formula & space group & system & functional & remark & result \\
\hline
β-Si3N4(0001) with 6.0 × 10^14 cm⁻² NH2 and 6.0 × 10^14 cm⁻² NH & - & etch step (*N)2(*NH)Si(NH2) + HF(g) + HF(g) → (*N)(*NH)SiF(NH2) + *NH + HF(g) (HF breaking the Si-N back bond (to *N), with a second HF as the proton's relay), 1.50 nm² cell & ωB97M-V//r2SCAN+rVV10 with a CCSD(T) cluster correction & not checked against measurements & ΔE_rxn (separated reactants → separated products) 0.68 eV; reaction energy with products still adsorbed, relative to the separated reactants 0.38 eV \\
the reaction HCOOH* → HCOO* + H* on Ru(0001) precovered with 5.9 CO per nm² & - & 1.02 nm² cell & harmonic transition-state theory on rev-vdW-DF2 & this method missed its lab check on clean surfaces' barriers & log10 of the forward rate constant in s⁻¹ at 200 °C 10.5; log10 of the forward rate constant in s⁻¹ at 300 °C 11.0; log10 of the forward rate constant in s⁻¹ at 400 °C 11.4; log10 of the reverse rate constant in s⁻¹ at 300 °C, per site at unit coverages 2.4 \\
underdense amorphous InGaZnO4 of density 4.75 g/cm³ & - & O atom (neighbours Ga at 1.85 Å (which has 4 O), Ga at 1.88 Å (4 O), In at 2.20 Å (6 O)), defect-free, quenched sample 6, 1 eV broadening, energy scale calibrated to ZnO's measured peak & r2SCAN with half a core hole & not checked against measurements; a learned potential made the glass & peak absorption cross section at the oxygen K edge (1st peak out of 2) 1.21 Mb; O K-edge XAS peak cross-section (peak 2 of 2) 1.14 Mb \\
o-Hf0.5Zr0.5O2 (Pca2_1) anion-doped with Se on 1.56% of the anion sublattice & - & stress-free, one quasi-random Hf16Zr16O63Se cell, single domain, axis 1 the long one and 3 along the polarization as counted from fluorite & HSE06 hybrid DFT & not checked against measurements & elastic tensor component C44 88 GPa; elastic tensor component C55 84 GPa; elastic tensor component C66 116 GPa \\
amorphous indium gallium zinc oxide with an atomic ratio of In:Ga:Zn = 2:3:1 & - & Ga atom (neighbours O at 1.84, 1.90 and 1.91 Å; H at 1.53 Å; nearest metal Ga at 2.87 Å; 1.53 Å from the defect) at an O vacancy with one H 3.9 Å away (charge -1; as H on metal; the missing O was bonded to 1 In, 2 Ga and 1 Zn; the metals nearest to the vacant site are Zn at 1.5 Å, Ga at 1.8 Å, Ga at 2.1 Å, Zn at 2.6 Å and In at 3.6 Å) & r2SCAN meta-GGA & not checked against measurements; a learned potential made the glass; metals trap two of the electrons, and in HSE06 such forms are almost never as stable as charge +1; without the cell's charged background, about 0.2 eV higher per unit of positive charge; with the core hole its sign may differ & initial-state gallium 1s core-electron binding energy minus its mean value in the film without defects 0.17 eV; initial-state Ga 1s core-level binding energy shift relative to the same atom in the defect-free structure 0.14 eV \\
Si2H6* dissociation to SiH3SiH2* + H* on Si/Mo(321) with 5.4 Si atoms/nm² & - & 1.11 nm² cell & r2SCAN+rVV10//rev-vdW-DF2 & not checked against measurements; an adsorbate has partly split; it may split as it lands; a bond is so stretched that an adsorbate may be little more than its pieces & reaction energy for separately adsorbed reactants and products -0.76 eV \\
SiH2CH3 adsorbed on Si-terminated tetragonal MoSi2(112) precovered with 3.6 (Cp) per nm² & - & 1.65 nm² cell & rev-vdW-DF2 & the layer rearranges into a higher form than its reference, and a lower one may exist; the search may have missed a lower arrangement of the layer & shortest Si–Mo bond length between adsorbate and surface 2.49 Å; nearest-neighbour distance from adsorbate Si to surface Si 2.49 Å; shortest H–Si bond length between adsorbate and surface 1.64 Å; longest intra-adsorbate C-H bond length 1.10 Å; adsorbate C–Si bond length 1.88 Å; longest intra-adsorbate Si-H bond length 1.82 Å \\
zinc-blende ZnSe & F-43m & C on Se's site, charge -2, no free-carrier scattering & r2SCAN + T-matrix and Boltzmann transport & this method missed its lab check on dopants that give free carriers; the defect's scattering is probably a little low & number density of defects degrading the 300 K lattice thermal conductivity by 10% 2.8e+19 cm⁻³; number density of defects degrading the 300 K lattice thermal conductivity by 50% 5.4e+20 cm⁻³ \\
amorphous indium gallium oxide with an atomic In:Ga ratio of 1:2 & - & O atom (bonded to 2 In and 2 Ga at 2.06 to 2.23 Å), defect-free, quenched sample 5 & r2SCAN meta-GGA & such values missed their lab check; a learned potential made the glass & nuclear quadrupole coupling constant C_Q of ¹⁷O 2.44 MHz; asymmetry parameter of the nuclear quadrupole interaction 0.42 \\
gaseous Fe(dmbd)(CO)3 & - & name: tricarbonyl(2,3-dimethylbutadiene)iron & r2SCAN-D4//ωB97X-D3(BJ) & not checked against measurements; the double hybrid and the other functionals disagree & vertical IP 8.00 eV; first adiabatic ionization energy 7.50 eV; electron affinity (adiabatic, anion rearranged) 0.84 eV; vertical electron detachment energy of the rearranged anion 2.55 eV \\
α-quartz SiO2(10-10) surface with vicinal silanols at 7.6 per square nanometre & - & surface O atom (bonded to Si; accepting an H bond from N, accepting an H bond from O; 0.4 Å below the adsorbate-free surface's top heavy atom) beside reacted SiMe3(NMe2) (turned into C5H16NSi (with H from the slab, with no bond to the surface)), coverage 0.76 per nm² & r2SCAN on r2SCAN+rVV10 geometries & other products may be lower & Bader charge on O in the ground state -1.51 e; Bader charge on O in the core-hole state, including the charge of the hole -0.85 e \\
wurtzite aluminium nitride & P63mc & Mo substitutional on Al (Mo_Al), net spin 2 μB at charge +1 and 1 μB at charge 0 & HISS & the spin is unsure & ΔQ (+1/0) 1.74 amu^½ Å; maximum displacement of any atom between the q = +1 and q = 0 geometries 0.15 Å \\
aqueous conversion of [Cu(C5HF6O2)(H2O)4]⁺ (octahedral, doublet, ligand bound by 2 carbonyl O) to [Cu(C5HF6O2)(H2O)2]⁺ (square planar, doublet, ligand bound by 2 carbonyl O) & - & balanced by liquid water; ligand, in any protonation state: hexafluoroacetylacetonate & r2SCAN-D4/SMD//B3LYP-D4 with no outer waters & not checked against measurements & standard Gibbs free energy change at 25 °C 16.7 kJ mol⁻¹ \\
abstraction Al(CH3)2Cl(g) + NH2(g) → Al(CH2)(CH3)Cl(g) + NH3(g) & - & - & r2SCAN-D4//ωB97X-D3(BJ) & - & H(products) − H(reactants) at 298 K -33.2 kJ mol⁻¹ \\
Re substituted at the Pd position in non-crystalline Pd80Si20 & - & mean over sites & PBEsol on r2SCAN geometries & not checked against measurements; a learned potential made the glass & substitution energy with bulk Re and bulk Pd as reference states 1.84 eV \\
dissociation of adsorbed SiH2Cl2 into adsorbed SiHCl2 and H on the I-covered, Si-terminated TaSi2(10-12) surface (6.5 I nm⁻²) & - & 1.53 nm² cell & harmonic transition-state theory on RPBE//rev-vdW-DF2 & the surface itself rearranges; an adsorbed state may be short-lived; it may split as it lands; the barrier may be too high, as the path starts above the reactants' lowest state; the layer rearranges into a higher form than its reference, and a lower one may exist; the search may have missed a lower arrangement of the layer; the reactant is unbound in this method, so this means little & log10 of the forward rate constant in s⁻¹ at 200 °C -28.2; log10 of the forward rate constant in s⁻¹ at 300 °C -21.3; log10 of the forward rate constant in s⁻¹ at 400 °C -16.4 \\